crystal & symmetry & functional & lattice constant a [Å] & lattice constant c [Å] & density [g/cm³] & mean distance to the nearest neighbour [Å] \\
\hline
Mg4CdZnO6 & P-3m1 & DFT (PBEsol) & 3.039 & 15.02 & 5.128 & 2.131 \\